First-principles data

PBEsol on HSE06 geometries gives an Ag(Zn)-Ga(Zn) pair in ZnO (zinc monoxide) (charge +1, spin 1/2, about C1 symmetry, nucleus: Zn with 4 O at 1.96 to 1.99 Å, 3.07 Å from the atom with the most spin) a quadrupole coupling constant of ⁶⁷Zn of -6.43 MHz and a Voronoi spin population of the atom of 0.010 electrons.